At the r²SCAN level, an O atom (bonded to 3 In; 2.66 Å from the defect) at an O vacancy (charge 0; the missing O was bonded to 3 In and 1 Zn; nearest metals In at 2.1 Å, In at 2.1 Å, Zn at 2.6 Å, In at 2.9 Å and Zn at 3.7 Å) in amorphous In-Ga-Zn-O (In:Ga:Zn = 10:1:1) (remark: not checked against measurements; a learned potential made the glass; with the core hole its sign may differ) shows an initial-state O 1s core-level shift (CLS) from the mean O binding energy in the defect-free film of -0.06 eV and an O 1s BE shift (initial state only, same atom, defective minus pristine) of 0.21 eV.

At the r²SCAN level, an O atom (bonded to 2 In and 1 Ga; 2.71 Å from the defect) at an O vacancy with one H 3.4 Å away (charge -1; as H on metal; the missing O was bonded to 3 In and 1 Ga; the metals nearest to the vacant site are In at 1.5 Å, In at 2.0 Å, Ga at 2.2 Å, In at 3.3 Å and Ga at 3.6 Å) in amorphous In-Ga mixed oxide with a molar In-to-Ga ratio of 1:1 (remark: not checked against measurements; a learned potential made the glass; metals trap two of the electrons, and in HSE06 such forms are almost never as stable as charge +1; without the cell's charged background, about 0.2 eV higher per unit of positive charge; with the core hole its sign may differ) shows an initial-state O 1s core-level shift (CLS) from the mean O binding energy in the defect-free film of -0.15 eV and an O 1s BE shift (initial state only, same atom, defective minus pristine) of -0.29 eV.

According to r²SCAN, an O atom (bonded to 3 In and 1 Zn; 3.89 Å from the defect) at interstitial H (charge -1; as H on metal; nearest metals In at 1.8 Å, In at 1.9 Å, Zn at 2.9 Å, Zn at 3.0 Å and Zn at 3.2 Å) in amorphous In-Zn mixed oxide with a molar In-to-Zn ratio of 1:1 (remark: not checked against measurements; a learned potential made the glass; usually not the lowest form at this charge; without the cell's charged background, about 0.2 eV higher per unit of positive charge; with the core hole its sign may differ) has an initial-state O 1s core-level shift (CLS) from the mean O binding energy in the defect-free film of 0.38 eV and an O 1s BE shift (initial state only, same atom, defective minus pristine) of -0.02 eV.

According to r²SCAN, an O atom (bonded to 1 In and 3 Zn; 2.77 Å from the defect) at interstitial H (charge -1; as a hydroxyl; nearest metals Zn at 2.3 Å, Zn at 2.4 Å, Zn at 2.4 Å, In at 2.7 Å and Zn at 2.8 Å) in amorphous In-Zn mixed oxide with a molar In-to-Zn ratio of 1:3 (remark: not checked against measurements; a learned potential made the glass; it may ionize in a larger cell; metals trap two of the electrons, and in HSE06 such forms are almost never as stable as charge +1; includes a lasting rearrangement of the glass; without the cell's charged background, about 0.2 eV higher per unit of positive charge; with the core hole its sign may differ) has an initial-state O 1s core-level shift (CLS) from the mean O binding energy in the defect-free film of -0.01 eV and an O 1s BE shift (initial state only, same atom, defective minus pristine) of -0.05 eV.

At the r²SCAN level, an O atom (bonded to 1 Ga and 3 Zn; 3.84 Å from the defect) at interstitial H (charge +1; as a hydroxyl; nearest metals Ga at 2.2 Å, Ga at 2.4 Å, Zn at 2.5 Å, Zn at 2.7 Å and Zn at 2.9 Å) in amorphous Ga-Zn mixed oxide with a molar Ga-to-Zn ratio of 1:2 (remark: not checked against measurements; a learned potential made the glass; without the cell's charged background, about 0.2 eV higher per unit of positive charge; with the core hole its sign may differ) shows an initial-state O 1s core-level shift (CLS) from the mean O binding energy in the defect-free film of -0.05 eV and an O 1s BE shift (initial state only, same atom, defective minus pristine) of 0.18 eV.

According to r²SCAN, an O atom (bonded to 2 Ga and 1 Zn; 3.10 Å from the defect) at interstitial H (charge -1; as H on metal; nearest metals Ga at 1.6 Å, Ga at 2.7 Å, Zn at 2.7 Å, Zn at 3.0 Å and Zn at 3.3 Å) in amorphous In-Ga-Zn oxide (In:Ga:Zn = 1:2:1) (remark: not checked against measurements; a learned potential made the glass; usually not the lowest form at this charge; without the cell's charged background, about 0.2 eV higher per unit of positive charge; with the core hole its sign may differ) has an initial-state O 1s core-level shift (CLS) from the mean O binding energy in the defect-free film of -0.10 eV and an O 1s BE shift (initial state only, same atom, defective minus pristine) of -0.24 eV.

According to r²SCAN, an O atom (bonded to 4 Zn; 3.85 Å from the defect) at interstitial H (charge -1; as a hydroxyl; nearest metals Ga at 2.3 Å, Zn at 2.6 Å, Zn at 2.7 Å, Ga at 2.7 Å and Ga at 3.4 Å) in amorphous Ga-Zn mixed oxide with a molar Ga-to-Zn ratio of 1:5 (remark: not checked against measurements; a learned potential made the glass; metals trap two of the electrons, and in HSE06 such forms are almost never as stable as charge +1; without the cell's charged background, about 0.2 eV higher per unit of positive charge; with the core hole its sign may differ) has an initial-state O 1s core-level shift (CLS) from the mean O binding energy in the defect-free film of -0.18 eV and an O 1s BE shift (initial state only, same atom, defective minus pristine) of -0.21 eV.

According to r²SCAN, an O atom (neighbours In at 2.11 Å (which has 6 O), In at 2.18 Å (4 O), In at 2.24 Å (5 O), In at 2.52 Å (7 O); 3.46 Å from the defect) at an O vacancy holding one H (charge -1; as H on metal; the missing O was bonded to 2 In and 2 Ga; nearest metals In at 1.6 Å, In at 2.0 Å, Ga at 2.2 Å, Ga at 3.0 Å and Ga at 3.3 Å) in amorphous In-Ga mixed oxide with a molar In-to-Ga ratio of 2:1 (remark: not checked against measurements; a learned potential made the glass; it may ionize in a larger cell; metals trap two of the electrons, and in HSE06 such forms are almost never as stable as charge +1; includes a lasting rearrangement of the glass; without the cell's charged background, about 0.2 eV higher per unit of positive charge; with the core hole its sign may differ) has an initial-state O 1s core-level shift (CLS) from the mean O binding energy in the defect-free film of -0.74 eV and an O 1s BE shift (initial state only, same atom, defective minus pristine) of -0.51 eV.

According to r²SCAN, an O atom (bonded to 1 In and 3 Ga; 2.41 Å from the defect) at interstitial H (charge -1; as H on metal; nearest metals Ga at 1.6 Å, Ga at 1.6 Å, Ga at 2.5 Å, Ga at 3.1 Å and Ga at 3.3 Å) in amorphous In-Ga-Zn-O (In:Ga:Zn = 1:4:1) (remark: not checked against measurements; a learned potential made the glass; usually not the lowest form at this charge; includes a lasting rearrangement of the glass; without the cell's charged background, about 0.2 eV higher per unit of positive charge; with the core hole its sign may differ) has an initial-state O 1s core-level shift (CLS) from the mean O binding energy in the defect-free film of 0.48 eV and an O 1s BE shift (initial state only, same atom, defective minus pristine) of -0.08 eV.

According to r²SCAN, an O atom (bonded to 1 Ga and 3 Zn; to 1 Ga and 2 Zn without the defect; 3.97 Å from the defect) at interstitial H (charge +1; as a hydroxyl; nearest metals Ga at 2.3 Å, Ga at 2.6 Å, Ga at 2.7 Å, Ga at 3.1 Å and Ga at 3.3 Å) in amorphous Ga-Zn oxide (Ga:Zn = 2:1) (remark: not checked against measurements; a learned potential made the glass; includes a lasting rearrangement of the glass; without the cell's charged background, about 0.2 eV higher per unit of positive charge; with the core hole its sign may differ) has an initial-state O 1s core-level shift (CLS) from the mean O binding energy in the defect-free film of 0.09 eV and an O 1s BE shift (initial state only, same atom, defective minus pristine) of 0.62 eV.

According to r²SCAN, an O atom (bonded to 4 In; 3.49 Å from the defect) at an O vacancy holding one H (charge +1; as H on metal; the missing O was bonded to 3 In and 1 Zn; nearest metals In at 2.1 Å, In at 2.2 Å, In at 2.6 Å, Zn at 3.3 Å and In at 3.4 Å) in amorphous In-Zn mixed oxide with a molar In-to-Zn ratio of 5:1 (remark: not checked against measurements; a learned potential made the glass; without the cell's charged background, about 0.2 eV higher per unit of positive charge; with the core hole its sign may differ) has an initial-state O 1s core-level shift (CLS) from the mean O binding energy in the defect-free film of -0.23 eV and an O 1s BE shift (initial state only, same atom, defective minus pristine) of -0.12 eV.

According to r²SCAN, an O atom (bonded to 1 In and 3 Zn; 3.66 Å from the defect) at an O vacancy (charge +2; the missing O was bonded to 2 In and 2 Zn; nearest metals Zn at 2.2 Å, In at 2.5 Å, Zn at 2.6 Å, In at 2.6 Å and Zn at 3.3 Å) in amorphous In-Zn mixed oxide with a molar In-to-Zn ratio of 1:2 (remark: not checked against measurements; a learned potential made the glass; without the cell's charged background, about 0.2 eV higher per unit of positive charge; with the core hole its sign may differ) has an initial-state O 1s core-level shift (CLS) from the mean O binding energy in the defect-free film of 0.60 eV and an O 1s BE shift (initial state only, same atom, defective minus pristine) of 0.24 eV.

At the r²SCAN level, an O atom (bonded to 2 In and 2 Ga; 3.29 Å from the defect) at an O vacancy holding one H (charge -1; as H on metal; the missing O was bonded to 2 In and 1 Ga; nearest metals In at 1.6 Å, Ga at 1.8 Å, In at 2.5 Å, Ga at 3.1 Å and Ga at 3.3 Å) in amorphous In-Ga mixed oxide with a molar In-to-Ga ratio of 1:2 (remark: not checked against measurements; a learned potential made the glass; metals trap two of the electrons, and in HSE06 such forms are almost never as stable as charge +1; without the cell's charged background, about 0.2 eV higher per unit of positive charge; with the core hole its sign may differ) shows an initial-state O 1s core-level shift (CLS) from the mean O binding energy in the defect-free film of -0.62 eV and an O 1s BE shift (initial state only, same atom, defective minus pristine) of -0.06 eV.

According to r²SCAN, an O atom (bonded to 4 Zn; 2.82 Å from the defect) at interstitial H (charge -1; as H on metal; nearest metals Zn at 1.7 Å, Zn at 1.7 Å, Zn at 2.6 Å, In at 2.6 Å and In at 3.3 Å) in amorphous In-Zn mixed oxide with a molar In-to-Zn ratio of 1:5 (remark: not checked against measurements; a learned potential made the glass; usually not the lowest form at this charge; without the cell's charged background, about 0.2 eV higher per unit of positive charge; with the core hole its sign may differ) has an initial-state O 1s core-level shift (CLS) from the mean O binding energy in the defect-free film of -0.37 eV and an O 1s BE shift (initial state only, same atom, defective minus pristine) of -0.18 eV.

According to r²SCAN, an O atom (bonded to 2 In and 2 Ga; 3.13 Å from the defect) at an O vacancy holding one H (charge +1; as H on metal; the missing O was bonded to 1 In, 1 Ga and 1 Zn; nearest metals Ga at 1.8 Å, In at 2.1 Å, Zn at 2.3 Å, Ga at 3.1 Å and In at 3.7 Å) in amorphous In-Ga-Zn-O (In:Ga:Zn = 3:2:1) (remark: not checked against measurements; a learned potential made the glass; without the cell's charged background, about 0.2 eV higher per unit of positive charge; with the core hole its sign may differ) has an initial-state O 1s core-level shift (CLS) from the mean O binding energy in the defect-free film of 0.00 eV and an O 1s BE shift (initial state only, same atom, defective minus pristine) of 0.13 eV.

At the r²SCAN level, an O atom (of a hydroxyl; neighbours Ga at 1.83 Å (which has 4 O), Zn at 1.97 Å (5 O); H at 1.002 Å; 1.0 Å from the defect) at interstitial H (charge -1; as a hydroxyl; nearest metals Ga at 2.4 Å, Zn at 2.4 Å, In at 2.5 Å, In at 2.8 Å and Ga at 3.3 Å) in amorphous InGaZnO4 (cooled at 3 K/ps) (remark: not checked against measurements; a learned potential made the glass; it may ionize in a larger cell; metals trap two of the electrons, and in HSE06 such forms are almost never as stable as charge +1; includes a lasting rearrangement of the glass; without the cell's charged background, about 0.2 eV higher per unit of positive charge; with the core hole its sign may differ) shows an initial-state O 1s core-level shift (CLS) from the mean O binding energy in the defect-free film of 0.61 eV and an O 1s BE shift (initial state only, same atom, defective minus pristine) of 0.34 eV.

At the r²SCAN level, an O atom (neighbours Ga at 1.85 Å (which has 4 O), Ga at 1.88 Å (4 O), Ga at 1.93 Å (4 O); 2.43 Å from the defect) at an O vacancy (charge +2; the missing O was bonded to 3 Ga; nearest metals Ga at 2.0 Å, Ga at 2.1 Å, Ga at 2.7 Å, Ga at 2.7 Å and Zn at 3.2 Å) in amorphous Ga-Zn mixed oxide with a molar Ga-to-Zn ratio of 5:1 (remark: not checked against measurements; a learned potential made the glass; without the cell's charged background, about 0.2 eV higher per unit of positive charge; with the core hole its sign may differ) shows an initial-state O 1s core-level shift (CLS) from the mean O binding energy in the defect-free film of 0.85 eV and an O 1s BE shift (initial state only, same atom, defective minus pristine) of 0.94 eV.

According to r²SCAN, an O atom (bonded to 1 In, 1 Ga and 1 Zn; to 1 In, 2 Ga and 1 Zn without the defect; 2.32 Å from the defect) at an O vacancy with one H 2.2 Å away (charge -1; as H on metal; the missing O was bonded to 1 In and 2 Ga; the metals nearest to the vacant site are Ga at 1.0 Å, Ga at 1.8 Å, In at 2.7 Å, In at 3.0 Å and Zn at 3.4 Å) in amorphous In-Ga-Zn-O (In:Ga:Zn = 2:1:1) (remark: not checked against measurements; a learned potential made the glass; metals trap two of the electrons, and in HSE06 such forms are almost never as stable as charge +1; without the cell's charged background, about 0.2 eV higher per unit of positive charge; with the core hole its sign may differ) has an initial-state O 1s core-level shift (CLS) from the mean O binding energy in the defect-free film of 0.23 eV and an O 1s BE shift (initial state only, same atom, defective minus pristine) of 0.08 eV.

At the r²SCAN level, an O atom (neighbours Zn at 1.90 Å (which has 4 O), Zn at 1.93 Å (4 O), Zn at 1.97 Å (3 O), Zn at 1.98 Å (4 O); 2.95 Å from the defect) at interstitial H (charge -1; as H on metal; nearest metals Zn at 1.6 Å, Zn at 1.8 Å, Zn at 2.9 Å, In at 2.9 Å and In at 3.1 Å) in amorphous In-Zn mixed oxide with a molar In-to-Zn ratio of 2:1 (remark: not checked against measurements; a learned potential made the glass; usually not the lowest form at this charge; without the cell's charged background, about 0.2 eV higher per unit of positive charge; with the core hole its sign may differ) shows an initial-state O 1s core-level shift (CLS) from the mean O binding energy in the defect-free film of 0.17 eV and an O 1s BE shift (initial state only, same atom, defective minus pristine) of -0.25 eV.

At the r²SCAN level, an O atom (bonded to 2 In and 1 Zn; 3.78 Å from the defect) at interstitial H (charge -1; as a hydroxyl; nearest metals Zn at 2.3 Å, Ga at 2.5 Å, In at 2.7 Å, In at 3.0 Å and Ga at 3.1 Å) in amorphous In-Ga-Zn oxide (In:Ga:Zn = 2:3:1) (remark: not checked against measurements; a learned potential made the glass; it may ionize in a larger cell; metals trap two of the electrons, and in HSE06 such forms are almost never as stable as charge +1; includes a lasting rearrangement of the glass; without the cell's charged background, about 0.2 eV higher per unit of positive charge; with the core hole its sign may differ) shows an initial-state O 1s core-level shift (CLS) from the mean O binding energy in the defect-free film of -0.71 eV and an O 1s BE shift (initial state only, same atom, defective minus pristine) of -0.43 eV.

At the r²SCAN level, an O atom (bonded to 2 In and 1 Ga; 3.68 Å from the defect) at an O vacancy holding one H (charge -1; as H on metal; the missing O was bonded to 1 In and 2 Ga; nearest metals Ga at 1.8 Å, In at 2.1 Å, Ga at 2.1 Å, Ga at 3.4 Å and Ga at 3.6 Å) in amorphous In-Ga mixed oxide with a molar In-to-Ga ratio of 1:5 (remark: not checked against measurements; a learned potential made the glass; metals trap two of the electrons, and in HSE06 such forms are almost never as stable as charge +1; without the cell's charged background, about 0.2 eV higher per unit of positive charge; with the core hole its sign may differ) shows an initial-state O 1s core-level shift (CLS) from the mean O binding energy in the defect-free film of -0.68 eV and an O 1s BE shift (initial state only, same atom, defective minus pristine) of -0.24 eV.

At the r²SCAN level, an O atom (bonded to 2 Ga and 2 Zn; 3.98 Å from the defect) at an O vacancy holding one H (charge +1; as H on metal; the missing O was bonded to 1 In, 1 Ga and 1 Zn; nearest metals Zn at 1.9 Å, In at 2.2 Å, In at 3.0 Å, Zn at 3.1 Å and Zn at 3.1 Å) in amorphous In-Ga-Zn-O (In:Ga:Zn = 2:1:3) (remark: not checked against measurements; a learned potential made the glass; includes a lasting rearrangement of the glass; without the cell's charged background, about 0.2 eV higher per unit of positive charge; with the core hole its sign may differ) shows an initial-state O 1s core-level shift (CLS) from the mean O binding energy in the defect-free film of -0.18 eV and an O 1s BE shift (initial state only, same atom, defective minus pristine) of 0.34 eV.

At the r²SCAN level, an O atom (bonded to 1 In, 1 Ga and 1 Zn; 3.05 Å from the defect) at interstitial H (charge -1; as H on metal; nearest metals In at 1.8 Å, In at 2.1 Å, Zn at 2.2 Å, Zn at 2.4 Å and Zn at 3.2 Å) in amorphous In-Ga-Zn oxide (In:Ga:Zn = 1:1:4) (remark: not checked against measurements; a learned potential made the glass; usually not the lowest form at this charge; without the cell's charged background, about 0.2 eV higher per unit of positive charge; with the core hole its sign may differ) shows an initial-state O 1s core-level shift (CLS) from the mean O binding energy in the defect-free film of -0.28 eV and an O 1s BE shift (initial state only, same atom, defective minus pristine) of -0.03 eV.

At the r²SCAN level, an O atom (bonded to 3 In and 1 Zn; 3.13 Å from the defect) at interstitial H (charge -1; as a hydroxyl; nearest metals Zn at 2.6 Å, In at 2.6 Å, In at 2.9 Å, In at 2.9 Å and In at 3.0 Å) in amorphous In-Ga-Zn-O (In:Ga:Zn = 2:1:2) (remark: not checked against measurements; a learned potential made the glass; it may ionize in a larger cell; metals trap two of the electrons, and in HSE06 such forms are almost never as stable as charge +1; without the cell's charged background, about 0.2 eV higher per unit of positive charge; with the core hole its sign may differ) shows an initial-state O 1s core-level shift (CLS) from the mean O binding energy in the defect-free film of -0.18 eV and an O 1s BE shift (initial state only, same atom, defective minus pristine) of -0.33 eV.

According to r²SCAN, an O vacancy holding one H (charge +1) in amorphous In-Ga-Zn oxide (In:Ga:Zn = 1:3:6) (remark: not checked against measurements; a learned potential made the glass; without the cell's charged background, about 0.2 eV higher per unit of positive charge; with the core hole its sign may differ; some sites include a lasting rearrangement of the glass) has an initial-state O 1s binding energy shift (averaged over O atoms within 4 Å of the defect, relative to the same atoms in the defect-free structure, mean of 24 sites) of 0.10 eV, a minimum over 24 defect sites of the mean initial-state O 1s core-level binding-energy shift of O atoms within 4 Å of the defect, relative to the same atoms without the defect of -0.07 eV and an initial-state ΔEB(O 1s) (mean for the defect's O neighbors within 4 Å, referenced to the same atoms in the defect-free cell, highest of 24 sites) of 0.21 eV.

According to r²SCAN, an O atom (bonded to 2 Ga and 1 Zn; 3.83 Å from the defect) at an O vacancy (charge 0; the missing O was bonded to 2 Ga and 1 Zn; nearest metals Ga at 1.5 Å, Ga at 1.6 Å, Zn at 1.9 Å, Ga at 3.5 Å and Zn at 3.5 Å) in amorphous In-Ga-Zn-O (In:Ga:Zn = 1:3:2) (remark: not checked against measurements; a learned potential made the glass; with the core hole its sign may differ) has an initial-state O 1s core-level shift (CLS) from the mean O binding energy in the defect-free film of 0.02 eV and an O 1s BE shift (initial state only, same atom, defective minus pristine) of 0.00 eV.

At the r²SCAN level, an O atom (bonded to 3 Ga; 3.22 Å from the defect) at an O vacancy holding one H (charge -1; as H on metal; the missing O was bonded to 3 Ga; nearest metals Ga at 1.7 Å, Ga at 1.7 Å, Ga at 2.0 Å, Ga at 3.3 Å and Ga at 3.3 Å) in amorphous Ga₂O₃ (a-Ga₂O₃) (remark: not checked against measurements; a learned potential made the glass; metals trap two of the electrons; without the cell's charged background, about 0.2 eV higher per unit of positive charge; with the core hole its sign may differ) shows an initial-state O 1s core-level shift (CLS) from the mean O binding energy in the defect-free film of -0.29 eV and an O 1s BE shift (initial state only, same atom, defective minus pristine) of -0.06 eV.

According to r²SCAN, an O atom (bonded to 2 Ga and 1 Zn; 3.52 Å from the defect) at an O vacancy (charge +2; the missing O was bonded to 2 Ga and 1 Zn; nearest metals Zn at 2.6 Å, Ga at 2.9 Å, Ga at 3.0 Å, Zn at 3.1 Å and Zn at 3.2 Å) in amorphous In-Ga-Zn-O (In:Ga:Zn = 1:1:2) (remark: not checked against measurements; a learned potential made the glass; includes a lasting rearrangement of the glass; without the cell's charged background, about 0.2 eV higher per unit of positive charge; with the core hole its sign may differ) has an initial-state O 1s core-level shift (CLS) from the mean O binding energy in the defect-free film of 0.02 eV and an O 1s BE shift (initial state only, same atom, defective minus pristine) of 0.22 eV.

According to r²SCAN, an O atom (bonded to 3 In; 3.05 Å from the defect) at an O vacancy (charge +2; the missing O was bonded to 2 In and 2 Ga; nearest metals Ga at 2.0 Å, Ga at 2.1 Å, In at 2.6 Å, In at 2.7 Å and In at 3.6 Å) in amorphous In-Ga mixed oxide with a molar In-to-Ga ratio of 3:1 (remark: not checked against measurements; a learned potential made the glass; without the cell's charged background, about 0.2 eV higher per unit of positive charge; with the core hole its sign may differ) has an initial-state O 1s core-level shift (CLS) from the mean O binding energy in the defect-free film of -0.79 eV and an O 1s BE shift (initial state only, same atom, defective minus pristine) of 0.17 eV.